Compound, Space group, Case, Method, E_surf [J/m^2]
NiAuSn4, P4/mmm, "(101) surface, 14.9 Å film", GGA-PBEsol, 0.58
Cs₃ClBr₂(101̄0) surface, "P3̄m1, No. 164", film 17.4 angstroms in thickness, PET-MAD-S 1.6+D3(BJ) (machine-learned potential), 0.31